Calculated properties

[r²SCAN] AuSn₃ (I-42m, #121): interband ε2 (3 eV) = 11, interband ε2 (5 eV) = 3.6
[r²SCAN] MgAu₄Zn₂Sn (R-3m, #166): field gradient Vzz (Mg) = -0.17 ×10²¹ V/m², field gradient's asymmetry (Mg) = 0.00, quadrupole coupling size (Mg) = 0.822 MHz, highest NQR line (Mg) = 0.247 MHz, field gradient Vzz (Zn) = 5.08 ×10²¹ V/m², field gradient's asymmetry (Zn) = 0.00
[r²SCAN] CdGaTaO₅ (C2/c, #15): hole mass (at 13° from the normal to the bc plane) = 1.9 m_e, hole mass (at 13° from c) = 2.3 m_e, hole mass (along b) = 10 m_e
[r2SCAN+rVV10] Cs₂CdSnSe₄ (I-42m, #121): mean electron effective mass = 0.41 m_e
[r²SCAN] LiBaB₉O₁₅ (R3c, #161): mean Bader charge (Li) = 0.92 e, mean Bader charge (Ba) = 1.75 e, mean Bader charge (B) = 2.43 e, mean Bader charge (O) = -1.64 e
[r²SCAN] CoAs (Pnma): unscreened plasma energy of free electrons = 3.85 eV, least unscreened plasma energy over polarisations = 3.35 eV, lowest plasmon = 21.79 eV, sunlight absorbed by an opaque piece = 49 %, daylight through a 10 nm film = 29 %, width of hyperbolic range = 0.00 eV
[r²SCAN] HfNbRu2 (P4/mmm): computed band gap = 0.00 eV
[r²SCAN] Ba₂Pd₄As₃P (P-4m2, #115): wavelength (dip in reflectance) = 470 nm, reflectance (dip in reflectance) = 21 %
[r2SCAN+rVV10] C10H12N2O3 (P21): electrons per atom (filled shells, C 2p) = 2.7, band centre from the valence band top (filled shells, C 2p) = -4.49 eV, electrons per atom (filled shells, H 1s) = 0.6, band centre from the valence band top (filled shells, H 1s) = -5.64 eV, electrons per atom (filled shells, O 2p) = 4.8, band centre from the valence band top (filled shells, O 2p) = -3.27 eV
[r²SCAN] Cu6Au2Ga (C2/m): resistivity times mean free path along worst axis = 14.2 ×10⁻¹⁶ Ω m²
[r²SCAN] La₂NiIr₂ (Immm, #71): states at the Fermi level per eV per atom of its element (La 5d) = 0.35, states at the Fermi level per eV per atom of its element (La 4f) = 0.034, states at the Fermi level per eV per atom of its element (Ni 3d) = 0.53, states at the Fermi level per eV per atom of its element (Ir 5d) = 0.24
[r2SCAN+rVV10] PbReO₄F (C2/m, #12): energy above hull = 66 meV/atom, cohesive energy = 5.21 eV/atom, density = 5.84 g/cm³, formation energy with spin-orbit coupling = -1.806 eV/atom